{"formula": "P63/mmc Ru2B3(10-12) on Pmc21 ScAlN2(010) [wurtzite (10-10)]", "xc": "r2SCAN+rVV10", "remark": "this method failed a lab check: work of separation", "work of separation [J/m²]": 2.86}
{"formula": "I4/mmm Pr2O2Te(103) on F-43m ZnTe(110)", "xc": "r2SCAN+rVV10", "work of separation [J/m²]": 0.608, "shortest interatomic distance across the interface [Å]": 2.00, "interface dipole [eV]": -1.34}
{"formula": "NdRhO3(011) [Pnma]/K3P(0001) [P63/mmc] stack", "xc": "r2SCAN+rVV10", "work of separation [J/m²]": 1.86, "shortest interatomic distance across the interface [Å]": 2.16, "interface dipole [eV]": 2.06}
{"formula": "RbTbSe2(10-14) [R-3m]/CdSnAs2(110) [I-42d] stack", "xc": "r2SCAN+rVV10", "work of separation [J/m²]": 0.542, "shortest interatomic distance across the interface [Å]": 2.68, "interface dipole [eV]": -0.983}
{"formula": "Im-3m Nb(110) on Im-3m Li(110)", "xc": "r2SCAN+rVV10", "work of separation [J/m²]": 1.89, "shortest interatomic distance across the interface [Å]": 2.80, "Φ(Nb) − Φ(Li) [eV]": 1.47}
{"formula": "Ta2N(0001) [P-31m]/Nb2AlC(0001) [P63/mmc] stack", "xc": "r2SCAN+rVV10", "work of separation [J/m²]": 6.08, "shortest interatomic distance across the interface [Å]": 3.02, "Φ(Ta2N) − Φ(Nb2AlC) [eV]": 0.0501}
{"formula": "Fm-3m AgBr(100) on P4/nmm NdOBr(001)", "xc": "r2SCAN+rVV10", "work of separation [J/m²]": 0.462, "shortest interatomic distance across the interface [Å]": 2.91, "interface dipole [eV]": 0.370}
{"formula": "Ba2ZrO4(001) [I4/mmm]/LaYO3(100) [Pnma] stack", "xc": "r2SCAN+rVV10", "work of separation [J/m²]": 0.712, "shortest interatomic distance across the interface [Å]": 2.58, "interface dipole [eV]": -1.63}